Within the study of doping limits (r2SCAN, against HSE06's band edges), wurtz-stannite Li2CdSiS4 is found to have a n-type doping limit below the conduction-band bottom of 1.06 eV, a p-type doping limit above the valence-band top of 0.96 eV and a higher doping limit of 1.06 eV.